AlSb in F-43m, primary Sb recoil, bonded to 4 Al, 144-atom cell at 0 K, kicked along [-0.2 -1 -0.57], 29° from pointing at a bonded neighbour, on a line that passes 1.3 Å from the Al atom 2.3 Å ahead, one trajectory after a recoil of 17.2 eV by r2SCAN molecular dynamics -> recoil atom displacement after 75.99 fs 2.70 Å, recoil atom displacement after 117.63 fs 3.27 Å, recoil atom displacement after 171.2 fs 3.57 Å, recoil atom displacement after 258.86 fs 3.32 Å, recoil atom displacement after 385.47 fs 2.49 Å, recoil atom displacement after 577.49 fs 0.63 Å
Sb2Te3, primary Sb recoil, tetradymite structure, bonded to 6 Te, 140-atom cell at 0 K, at r2SCAN+rVV10's lattice, kicked along [-0.49 -0.51 1 -0.26], 24° from pointing at a bonded neighbour, on a line that passes 1.3 Å from the Te atom 2.9 Å ahead, one trajectory after a recoil of 13.1 eV by r2SCAN molecular dynamics -> recoil atom displacement after 861.74 fs 4.39 Å, recoil atom displacement after 1289.24 fs 3.67 Å